{"formula": "amorphous Ga2O3", "case": "O atom (neighbours Ga at 1.86 Å (which has 4 O), Ga at 1.86 Å (4 O), Ga at 1.93 Å (4 O)), pristine, quenched model 6", "xc": "LAK ΔSCF on r2SCAN geometries", "remark": "not checked against measurements; a learned potential made the glass", "O 1s binding energy relative to the average for oxygen in the defect-free film [eV]": 0.64}
{"formula": "amorphous Al2O3 on amorphous InGa3Zn2O8", "case": "O atom (bonded to 1 Ga at 1.95 Å, 1 W at 1.96 Å and 1 Zn at 2.00 Å; bonded to the added W; 1.6 Å into the amorphous InGa3Zn2O8 from the interface) at W on Ga's site with added H (charge +4; 2.5 Å into the amorphous InGa3Zn2O8 from the interface) in a stack", "xc": "PBEsol ΔSCF on HSE06 geometries", "remark": "atoms' shifts narrowly missed their lab check; one small model of the interface; includes a wider rearrangement of the stack; an unsure alignment; a lower structure may be missing", "O 1s BE shift vs. the same atom without the defect [eV]": 0.92, "initial-state O 1s binding energy shift relative to the same atom in the defect-free structure [eV]": 1.20, "final-state contribution to the O 1s core-level shift relative to the same atom without the defect [eV]": -0.28}
{"formula": "monoclinic zirconium(IV) oxide", "sg": "P21/c", "case": "chlorine-on-oxygen substitution paired with the oxygen vacancy, charge -1, on the O site with 3 Zr at 2.05 to 2.16 Å, atom: O with 4 Zr at 2.16 to 2.30 Å, 3.0 Å from the defect", "xc": "HSE06 ΔSCF on r2SCAN geometries", "remark": "such values missed their lab check", "ΔEB(O 1s) relative to the same site in the perfect lattice [eV]": -0.48, "ΔEB(O 1s) relative to the perfect-crystal O site average [eV]": -0.23}
{"formula": "a-InGaZnO (In:Ga:Zn = 3:2:1)", "case": "O atom (of a hydroxyl; neighbours Ga at 1.96 Å (which has 4 O), In at 2.17 Å (6 O); H at 0.973 Å; 0.97 Å from the defect) at interstitial H (charge -1; as a hydroxyl; nearest metals Ga at 2.5 Å, In at 2.6 Å, Zn at 2.6 Å, Zn at 3.0 Å and In at 3.1 Å)", "xc": "r2SCAN ΔSCF", "remark": "a learned potential made the glass; it may ionize in a larger cell; metals trap two of the electrons, and in HSE06 such forms are almost never as stable as charge +1; includes a lasting rearrangement of the glass; without the cell's charged background, about 0.2 eV higher per unit of positive charge", "O 1s binding energy relative to the average for oxygen in the defect-free film [eV]": 1.82}
{"formula": "amorphous InGaZnO4 generated with a cooling rate of 270 K/ps", "case": "O atom (neighbours Ga at 1.87 Å (which has 4 O), Zn at 1.97 Å (4 O), Ga at 2.05 Å (4 O), Zn at 2.12 Å (4 O); 2.38 Å from the defect) at an O vacancy with one H 2.3 Å away (charge -1; as H on metal; the missing O was bonded to 2 In and 2 Zn; the metals nearest to the vacant site are Zn at 1.6 Å, In at 1.8 Å, Zn at 1.9 Å, In at 2.3 Å and Ga at 3.4 Å)", "xc": "r2SCAN ΔSCF", "remark": "not checked against measurements; a learned potential made the glass; it may ionize in a larger cell; metals trap two of the electrons, and in HSE06 such forms are almost never as stable as charge +1; without the cell's charged background, about 0.2 eV higher per unit of positive charge", "O 1s binding energy relative to the average for oxygen in the defect-free film [eV]": 0.22}
{"formula": "monoclinic hafnium(IV) oxide", "case": "strontium-on-hafnium substitution paired with a hydrogen interstitial, charge -1, atom: O with 1 H at 0.97 Å, 2 Hf at 2.10 to 2.20 Å, 1 Sr at 2.35 Å and 1 O at 2.54 Å, 1.0 Å from the defect", "xc": "HSE06 ΔSCF on r2SCAN geometries", "remark": "such values missed their lab check", "ΔEB(O 1s) relative to the same site in the perfect lattice [eV]": 1.72, "ΔEB(O 1s) relative to the perfect-crystal O site average [eV]": 1.46}
{"formula": "orthorhombic HfO2(100) on amorphous Al2O3", "case": "O atom (bonded to 3 Al at 1.77 to 1.78 Å; 3.8 Å into the amorphous Al2O3 from the interface) in a stack", "xc": "r2SCAN ΔSCF on HSE06 geometries", "remark": "atoms' shifts narrowly missed their lab check; one small model of the interface", "O 1s CLS vs. mean BE inside a-Al2O3 [eV]": 0.56}
{"formula": "hydroxylated hexagonal La2O3(0001) (10.0 OH/nm²)", "case": "surface O atom (bonded to 2 La, and to Zr of the adsorbate; 0.2 Å below the adsorbate-free surface's top heavy atom) beside the adsorbed product of the step O-H* + Zr(NEtMe)4 → O-Zr(NEtMe)3* + HNEtMe, surface coverage 0.83 nm⁻²", "xc": "r2SCAN ΔSCF on r2SCAN+rVV10 geometries", "remark": "its lab check passed, but had no case like this; one of several forms of this termination; the surface is metastable, as it has a lower form; the substrate's O line converged slowly; the product may have lower forms; a little less sure, as it converged slowly", "oxygen 1s core-electron binding energy shift (ΔCEBE) from the same level in the substrate [eV]": 0.63, "O 1s XPS shift due to final-state effects, measured from the substrate's own peak [eV]": 0.18}
{"formula": "GaN(1-100)–SiO2 interface structure", "case": "O atom (bonded to 1 Si at 1.60 Å and 1 Ga at 1.83 Å with an angle of 124°; 3.6 Å from the defect's centre; 0.7 Å into the amorphous SiO2 from the interface) at an N vacancy with added 2 H (charge +1; 0.3 Å into the amorphous SiO2 from the interface) in a stack", "xc": "r2SCAN ΔSCF on HSE06 geometries", "remark": "atoms' shifts narrowly missed their lab check; one small model of the interface; atoms move off their sites; a lower structure may be missing", "O 1s BE shift vs. the same atom without the defect [eV]": 0.43}
{"formula": "non-crystalline ZrO2 layer over a non-crystalline SiO2 underlayer", "case": "O atom (bonded to 1 Si at 1.63 Å and 2 Zr at 2.17 to 2.33 Å; 4.8 Å from the defect's centre; 0.1 Å into the amorphous ZrO2 from the interface) at an O vacancy (charge +2; 2.8 Å into the amorphous ZrO2 from the interface) in a stack", "xc": "PBEsol ΔSCF on HSE06 geometries", "remark": "atoms' shifts narrowly missed their lab check; one small model of the interface; includes a wider rearrangement of the stack; atoms move off their sites", "O 1s BE shift vs. the same atom without the defect [eV]": 0.99, "initial-state O 1s binding energy shift relative to the same atom in the defect-free structure [eV]": 1.04, "final-state contribution to the O 1s core-level shift relative to the same atom without the defect [eV]": -0.05}
{"formula": "non-crystalline Al2O3 layer over a non-crystalline InGaZn4O7 underlayer", "case": "O atom (bonded to 1 C at 1.24 Å and 1 In at 2.28 Å with an angle of 128°; bonded to the added C; 1.5 Å into the amorphous InGaZn4O7 from the interface) at C on O's site with added H (charge +7; 2.8 Å into the amorphous InGaZn4O7 from the interface) in a stack", "xc": "PBEsol ΔSCF on HSE06 geometries", "remark": "atoms' shifts narrowly missed their lab check; one small model of the interface; includes a wider rearrangement of the stack; an unsure alignment; atoms move off their sites", "O 1s CLS vs. mean BE inside defect-free a-InGaZn4O7 [eV]": 2.46, "initial-state component of the O 1s binding-energy shift, referenced to the average peak position inside the pristine a-InGaZn4O7 [eV]": 1.33, "final-state shift ΔEFS(O 1s) vs. the mean line inside a-InGaZn4O7 without the defect [eV]": 1.13}
{"formula": "amorphous In-Ga oxide (In:Ga = 1:2)", "case": "O atom (neighbours Ga at 1.85 Å (which has 4 O), Ga at 1.88 Å (4 O), Ga at 1.97 Å (5 O); 2.89 Å from the defect) at interstitial H (charge -1; as H on metal; nearest metals Ga at 1.7 Å, In at 1.9 Å, Ga at 3.0 Å, Ga at 3.3 Å and In at 3.3 Å)", "xc": "HSE06 ΔSCF on r2SCAN geometries", "remark": "not checked against measurements; a learned potential made the glass; usually not the lowest form at this charge; without the cell's charged background, about 0.2 eV higher per unit of positive charge", "O 1s binding energy relative to the average for oxygen in the defect-free film [eV]": 0.43}
{"formula": "Si4O5N2/Si(001)", "case": "O atom (bonded to 2 Si at 1.60 to 1.61 Å with an angle of 153°; 3.2 Å from the defect's centre; 2.8 Å into the amorphous Si4O5N2 from the interface) at a Si dangling bond (backed by three Si, a model of the Pb1 centre) with added F (charge 0; 0.4 Å into the Si from the interface) in a stack", "xc": "PBEsol ΔSCF on HSE06 geometries", "remark": "atoms' shifts narrowly missed their lab check; one small model of the interface", "O 1s CLS vs. mean BE inside defect-free a-Si4O5N2 [eV]": -0.38, "initial-state component of the O 1s binding-energy shift, referenced to the average peak position inside the pristine a-Si4O5N2 [eV]": -0.36, "final-state shift ΔEFS(O 1s) vs. the mean line inside a-Si4O5N2 without the defect [eV]": -0.02}
{"formula": "amorphous ZrO2 on amorphous Al2O3", "case": "O atom (bonded to 2 Zr at 1.97 to 2.00 Å with an angle of 142°; 5.4 Å from the defect's centre; 5.1 Å into the amorphous ZrO2 from the other interface) at an O vacancy (charge 0; 1.8 Å into the amorphous ZrO2 from the interface) in a stack", "xc": "HSE06 ΔSCF", "remark": "atoms' shifts narrowly missed their lab check; one small model of the interface", "O 1s CLS vs. mean BE inside defect-free a-ZrO2 [eV]": -0.42}
{"formula": "amorphous In-Ga oxide (In:Ga = 2:1)", "case": "O atom (neighbours Ga at 1.88 Å (which has 4 O), In at 2.06 Å (4 O), In at 2.08 Å (5 O); 2.71 Å from the defect) at an O vacancy holding one H (charge +1; as H on metal; the missing O was bonded to 4 In; nearest metals In at 2.2 Å, In at 2.2 Å, In at 2.5 Å, In at 2.6 Å and Ga at 3.6 Å)", "xc": "LAK ΔSCF on r2SCAN geometries", "remark": "not checked against measurements; a learned potential made the glass; without the cell's charged background, about 0.2 eV higher per unit of positive charge", "O 1s binding energy relative to the average for oxygen in the defect-free film [eV]": 0.24}
{"formula": "amorphous In-Zn oxide (In:Zn = 2:1)", "case": "O atom (neighbours Zn at 1.97 Å (which has 4 O), Zn at 1.98 Å (4 O), In at 2.06 Å (4 O), In at 2.35 Å (6 O)), defect-free, quenched sample 5", "xc": "LAK ΔSCF on r2SCAN geometries", "remark": "not checked against measurements; a learned potential made the glass", "O 1s binding energy relative to the average for oxygen in the defect-free film [eV]": 0.26}